DFT results

Rb6ClBr5 (space group C2/m), +0.5% biaxial strain in the (100) plane / PBEsol / strain-induced change in total energy: 0.137 meV atom⁻¹ / mean in-plane stress (negative in compression): 0.173 GPa